Simulation summary

Formula	Symmetry	Theory	Result
tetragonal Al4Gd3N7O4Si2	P4bm	r2SCAN+rVV10	crystallographic density Dx 5.35 g/cc; decomposition energy ΔEd (compound minus competing phases) 133 meV per atom; E_coh per atom 6.31 eV/atom
Ca2La3Ge3	P63/mcm	DFT (PBEsol)	crystallographic density Dx 5.27 g/cc; decomposition energy ΔEd (compound minus competing phases) 10 meV per atom; Fermi-level density of states 0.42 per eV per atom
Ti2Mo6Al	P-3m1	DFT (r2SCAN)	crystallographic density Dx 8.28 g/cc; decomposition energy ΔEd (compound minus competing phases) 131 meV per atom; E_coh per atom 5.28 eV/atom; Fermi-level density of states 0.92 per eV per atom
hexagonal Mg3AgB4 (magnesium silver boride)	P-6m2	DFT (r2SCAN)	crystallographic density Dx 3.94 g/cc; decomposition energy ΔEd (compound minus competing phases) 30 meV per atom; E_coh per atom 4.25 eV/atom; Fermi-level density of states 0.21 per eV per atom
Co2Sb3As	P-1	DFT (r2SCAN)	crystallographic density Dx 8.20 g/cc; decomposition energy ΔEd (compound minus competing phases) 40 meV per atom; E_coh per atom 3.46 eV/atom; Fermi-level density of states 0.05 per eV per atom
cubic GeSe8Y4	F-43m	r2SCAN+rVV10	crystallographic density Dx 4.76 g/cc; E_coh per atom 4.90 eV/atom; Fermi-level density of states 0.213 per eV per atom
tetragonal TaWS (tantalum tungsten sulfide)	P4/nmm	DFT (r2SCAN)	crystallographic density Dx 12.84 g/cc; decomposition energy ΔEd (compound minus competing phases) 232 meV per atom; E_coh per atom 6.78 eV/atom; Fermi-level density of states 0.74 per eV per atom
FePd	R-3m	DFT (r2SCAN)	crystallographic density Dx 9.76 g/cc; E_coh per atom 4.44 eV/atom; Fermi-level density of states 0.819 per eV per atom
cubic Ru2AlSi (ruthenium aluminum silicide)	Fm-3m	DFT (r2SCAN)	crystallographic density Dx 8.46 g/cc; decomposition energy ΔEd (compound minus competing phases) 9 meV per atom; E_coh per atom 5.96 eV/atom; Fermi-level density of states 0.41 per eV per atom
triclinic LiO28SV7Zn7	P1	r2SCANh	crystallographic density Dx 3.91 g/cc; decomposition energy ΔEd (compound minus competing phases) 25 meV per atom
Y2Ni2Cd	P4/mbm	DFT (PBEsol)	crystallographic density Dx 7.07 g/cc; decomposition energy ΔEd (compound minus competing phases) 15 meV per atom; Fermi-level density of states 0.71 per eV per atom
tetragonal MgScHf2N4 (magnesium scandium hafnium nitride)	I-4m2	DFT (r2SCAN)	crystallographic density Dx 8.90 g/cc; decomposition energy ΔEd (compound minus competing phases) 4 meV per atom; E_coh per atom 6.60 eV/atom; Fermi-level density of states 0.15 per eV per atom